At the GAM level, ZrNi2Si2 (space group I4/mmm) (-0.75% biaxial strain in the (110) plane) shows a lowest optical phonon at the zone centre (negative if imaginary) of 225.6 cm⁻¹.

According to EAM (force field), Fe2Pd4CuPt (space group Cmmm) (under an applied pressure of 12 GPa) has a lowest optical phonon at the zone centre (negative if imaginary) of 58.08 cm⁻¹.

According to r²SCAN, CrCdAlF6 (space group P312) has a lowest optical phonon at the zone centre (negative if imaginary) of -66.60 cm⁻¹.

At the GGA-PBEsol level, SrCa2F6 (space group P-31m) shows a lowest optical phonon at the zone centre (negative if imaginary) of 71.72 cm⁻¹, a mean electronic relative permittivity of 2.121, a long-wavelength refractive index (mean over directions) of 1.456 and a birefringence (extraordinary less ordinary index) of -0.040.

At the r²SCAN level, Lu2BiAsO8 (space group C2) shows a lowest optical phonon at the zone centre (negative if imaginary) of 69.04 cm⁻¹, a mean electronic relative permittivity of 4.624 and a long-wavelength refractive index (mean over directions) of 2.150.

At the PET-OMat-S (machine-learned potential) level, Ca2Zn2O2SeTe (space group P3m1) shows a lowest optical phonon at the zone centre (negative if imaginary) of 42.01 cm⁻¹, a mean lattice thermal conductivity at 300 K of 2.589 W/(m K), a lattice thermal conductivity across the c axis at 300 K of 3.220 W/(m K), a lattice thermal conductivity along the c axis at 300 K of 1.327 W/(m K) and a mean lattice thermal conductivity at 300 K with a single isotope of each element of 2.630 W/(m K).

According to GGA-PBEsol, SrRuP (space group P4/nmm) (-1.6% (001) biaxial strain) has a lowest optical phonon at the zone centre (negative if imaginary) of 85.71 cm⁻¹.

At the SevenNet-l3i5 (machine-learned potential) level, Pb3SnS4 (space group C2/m) (+1.5% equibiaxial strain in (001), other strain components zero) shows a lowest optical phonon at the zone centre (negative if imaginary) of -64.61 cm⁻¹.

At the GGA-PBEsol level, Cd4Hg2S4TeSe (space group P1) shows a lowest optical phonon at the zone centre (negative if imaginary) of 27.46 cm⁻¹.

According to r²SCAN, ordered Cs0.5Rb0.5Na0.25Li0.75S (space group Fmm2) has a lowest optical phonon at the zone centre (negative if imaginary) of 59.17 cm⁻¹, a mean electronic relative permittivity of 3.603 and a long-wavelength refractive index (mean over directions) of 1.898.

According to GGA-PBEsol, ordered WAl0.5Ga0.5S4 (space group Cm) (strained +4.5% in shear between [010] and [100]) has a lowest optical phonon at the zone centre (negative if imaginary) of 87.09 cm⁻¹.

According to PET-OMAD-S (machine-learned potential), BaPt2Zn2 (space group I4/mmm) (strained +1.12% in shear between [100] and [001]) has a lowest optical phonon at the zone centre (negative if imaginary) of 65.44 cm⁻¹.

At the GGA-PBEsol level, Ga3AlAs2Bi2 (space group Pmm2) (remark: metallic, and in good metals electrons carry most of the heat; the lattice part leaves out scattering by electrons, so may be too high) shows a lowest optical phonon at the zone centre (negative if imaginary) of 32.98 cm⁻¹, a mean lattice thermal conductivity at 300 K of 9.918 W/(m K) and a mean lattice thermal conductivity at 300 K with a single isotope of each element of 9.982 W/(m K).

At the rVV10 level, AuBr3 (space group P-1) shows a lowest optical phonon at the zone centre (negative if imaginary) of 42.86 cm⁻¹.

At the LDA level, GaSeBr (space group P21/m) (on the lattice of GaSeCl) shows a lowest optical phonon at the zone centre (negative if imaginary) of 37.50 cm⁻¹.

According to r²SCAN, ordered Hg0.2Zn0.8Te (space group I-4m2) (strained +1.2% in shear between [100] and [001]) has a lowest optical phonon at the zone centre (negative if imaginary) of 23.96 cm⁻¹.

According to r²SCAN, Ca2PbSe3 (space group P-3m1) has a lowest optical phonon at the zone centre (negative if imaginary) of 51.38 cm⁻¹, a mean lattice thermal conductivity at 300 K of 1.957 W/(m K), a lattice thermal conductivity across the c axis at 300 K of 2.065 W/(m K), a lattice thermal conductivity along the c axis at 300 K of 1.742 W/(m K) and a mean lattice thermal conductivity at 300 K with a single isotope of each element of 1.982 W/(m K).

At the rVV10 level, BS (space group Fmm2) shows a lowest optical phonon at the zone centre (negative if imaginary) of 193.2 cm⁻¹.

At the r²SCAN level, TiFeCoSi (space group F-43m) (+1.5% equibiaxial strain in (001), other strain components zero) shows a lowest optical phonon at the zone centre (negative if imaginary) of 237.5 cm⁻¹.

According to HSE12s, In7Pb2 (space group P-31m) has a lowest optical phonon at the zone centre (negative if imaginary) of 27.48 cm⁻¹.

According to PET-MAD-S 1.6 (machine-learned potential), stannite Cu2ZnGeSe4 (space group I-42m) has a lowest optical phonon at the zone centre (negative if imaginary) of 62.74 cm⁻¹.

At the r²SCAN level, MnTe (space group P63mc) (keeping the CdTe lattice) shows a lowest optical phonon at the zone centre (negative if imaginary) of 42.11 cm⁻¹.

At the r²SCAN level, La2NiP2 (space group I4/mmm) (+1.5% (100) biaxial strain) shows a lowest optical phonon at the zone centre (negative if imaginary) of 62.13 cm⁻¹.

At the LDA level, Mo2SSe2Te (space group Pm) shows a lowest optical phonon at the zone centre (negative if imaginary) of 107.5 cm⁻¹.

At the GGA-PBEsol level, Cu2CdSiSSe3 (space group Cm) (ε = +1.6% along [100], all other strain components zero) shows a lowest optical phonon at the zone centre (negative if imaginary) of 47.62 cm⁻¹.

According to GGA-PBEsol, SrO3 (space group Aea2) (under an applied pressure of 10 GPa) has a lowest optical phonon at the zone centre (negative if imaginary) of 52.59 cm⁻¹, a mean electronic relative permittivity of 3.302 and a long-wavelength refractive index (mean over directions) of 1.817.

According to SOGGA, Ca2ScTaO6 (space group P4/mmm) has a lowest optical phonon at the zone centre (negative if imaginary) of -221.8 cm⁻¹, a mean electronic relative permittivity of 4.886, a long-wavelength refractive index (mean over directions) of 2.210 and a birefringence (extraordinary less ordinary index) of 0.008.

At the PET-OMAD-S (machine-learned potential) level, SrCuH3 (space group Cmc21) shows a lowest optical phonon at the zone centre (negative if imaginary) of 101.5 cm⁻¹.

According to PET-OMat-S (machine-learned potential), Zr2TaNbGe2 (space group Immm) (+3% biaxial strain in the (001) plane) has a lowest optical phonon at the zone centre (negative if imaginary) of 98.36 cm⁻¹.

According to r²SCAN, Mn2Ge (space group P63/mmc) (+1% equibiaxial strain in (0001), other strain components zero) has a lowest optical phonon at the zone centre (negative if imaginary) of 112.9 cm⁻¹.

According to rigid-ion Morse (force field), NaCl-type BaO (-1% (001) biaxial strain) has a lowest optical phonon at the zone centre (negative if imaginary) of 264.3 cm⁻¹.

According to SevenNet-l3i5 (machine-learned potential), Cd3In3P3Se2S (space group Cm) has a lowest optical phonon at the zone centre (negative if imaginary) of 45.71 cm⁻¹.